| Crystal | System | Method | Remark | Average Si-Co back-bond ICOHP before surface modification (bonds that stay intact, surface Si that receives 1 added S) [eV] | Average Si-Co back-bond ICOHP after surface modification (unbroken bonds, surface Si with 1 added S) [eV] |
|---|---|---|---|---|---|
| initially bare CoSi2(111), ending in a Si-Co-Si trilayer, after adsorbing 12.8 S per nm² | 1.10 nm² cell | r2SCAN+rVV10 | a rebuilt layer, which a real surface needn't reach; from a provisional projection | -2.43 | -2.06 |